DFT results

Task: estimate the transition-state theory on r2SCAN+rVV10 result for the ligand transfer F* + SiCl3(CH3) → Cl* + SiFCl2(CH3), which hands Cl to a top Si atom (originally bonded to 3 O and 1 F) on amorphous SiO2 with 4.1×10¹⁴ F atoms/cm² (1.45 nm^2 surface supercell) (remark: this method missed its lab check on barriers; one patch of a glass that a learned potential made; the surface is metastable, as it has a lower form).
Answer: common logarithm of the reaction frequency per free site in s⁻¹ at 150 °C, gas supplied at 1 Torr -17.7, common logarithm of the reaction frequency per free site in s⁻¹ at 250 °C, gas supplied at 1 Torr -14.2, common logarithm of the reaction frequency per free site in s⁻¹ at 350 °C, gas supplied at 1 Torr -11.8, log10 of the kinetic constant in s⁻¹ for the adsorbed molecule passing over the barrier at 150 °C -11.5, log10 of the kinetic constant in s⁻¹ for the adsorbed molecule passing over the barrier at 250 °C -7.1 and log10 of the kinetic constant in s⁻¹ for the adsorbed molecule passing over the barrier at 350 °C -4.1